{"compound": "4H-SiC", "space_group": "P63mc, No. 186", "system": "chromium atom occupying a silicon lattice site, 4H polytype, charge -1, spin 3/2, on the quasi-cubic site of Si, about Cs symmetry, nucleus: C with 3 Si at 1.85 to 1.86 Å and 1 Cr at 2.02 Å, 2.02 Å from the atom with the most spin", "method": "PBEsol on HSE06 geometries", "¹³C isotropic hyperfine parameter a_iso [MHz]": -13.6, "¹³C anisotropic hyperfine parameter b (A∥ = a + 2b) [MHz]": 0.55, "net unpaired spin inside the atomic Voronoi polyhedron [electrons]": -0.006}